DFT results

| Compound | Symmetry | Method | Result | experiment |
|---|---|---|---|---|
| orthorhombic PbVO5SeF | Pbca | r2SCAN+D3 | E_f -1.86 eV atom⁻¹ | - |
| Cr | Im-3m | DFT-r2SCAN | compression modulus 108 GPa | bulk modulus 160 GPa (298 K) |
| orthorhombic PtPr | Pnma | rev-vdW-DF2 | lattice parameter a 7.356 Å; cell length b 4.613 Å; length of lattice vector c 5.733 Å | - |
| bcc Na | - | vdW-DF3-opt2 | elastic tensor component C33 9.0 GPa; elastic tensor component C44 6.2 GPa; elastic tensor component C66 6.2 GPa | C44 4.2 GPa (bcc) |